K2PdF6 (#225) | mBJ | me* 3.81 m₀
SnPb2Mg3Se6 (C2/m) | DFT (PBE) (remark: doubtful) | me* 0.26 m₀
W4Se7S (R3m), sheet, 2 layers | r2SCAN+D3(BJ) | me* 0.40 m₀
In6AlGaP8 (#6) | r2SCAN meta-GGA | me* 0.13 m₀
PbZr3O8 (#65) | DFT (PBE) | me* 0.47 m₀
ZnSn3O4 (I4mm), sheet, 2 layers | r2SCAN+D3(BJ)-ATM | me* 0.79 m₀
Sb4S3Te3 (#8), 2D form, number of layers: 1 | DFT-LDA | me* 0.14 m₀
CdMgZnO3 (#1) | mBJ | me* 0.37 m₀
Bi4Sb4Se6TeS5 (#6) | PBEsol+D3 | me* 0.32 m₀
Zn6P3IBr2 (#157) | DFT-LDA (remark: doubtful: the gap is so narrow that the bands may be inverted) | me* 0.17 m₀
InGaAl2O6 (#146) | DFT (PBE) | me* 0.28 m₀
Ga5AlN6 (#8) | DFT (PBE) | me* 0.18 m₀
ScInN2 (R3m) | DFT (PBE) | me* 0.21 m₀
ZnSiN2 (#156) | DFT (PBE) | me* 0.24 m₀
HfPtS2Se2 (Pm), sheet, 1 layer | rev-vdW-DF2 | me* 0.42 m₀
Y6TaNbO14 (#12) | r2SCAN meta-GGA (remark: doubtful) | me* 2.77 m₀
K8Sn3SiO12 (#6) | DFT (PBEsol) | me* 0.44 m₀
Ge4SSeTe2 (#6), 2D form, 2-layer stack | DFT-LDA (remark: doubtful: the gap is so narrow that the bands may be inverted) | me* 0.16 m₀
BiSb3Te6 (Pm), sheet, 1 layer | PBE+D3(BJ) | me* 0.10 m₀
Na4BrF3 (#221) | r2SCAN meta-GGA | me* 0.49 m₀
BaCaPt3O8 (#160) | DFT-LDA | me* 1.93 m₀
Ge5SSe2Te2 (#8) | DFT-LDA (remark: doubtful: the gap is so narrow that the bands may be inverted) | me* 0.13 m₀
LuScTaNbO8 (#3) | mBJ | me* 3.01 m₀
GeCrTe3 (#148) | r2SCAN+D3(BJ) | me* 0.36 m₀